a-InGaZnO4 (cooling rate 3 K/ps), O atom (bonded to 2 In and 1 Zn; 3.81 Å from the defect) at interstitial H (charge +1; as a hydroxyl; nearest metals Zn at 2.6 Å, Ga at 2.6 Å, Zn at 2.7 Å, In at 2.8 Å and In at 3.2 Å) by LAK on r²SCAN geometries (remark: such values missed their lab check; a learned potential made the glass; includes a lasting rearrangement of the glass) → nuclear quadrupole coupling constant C_Q of ¹⁷O 4.88 MHz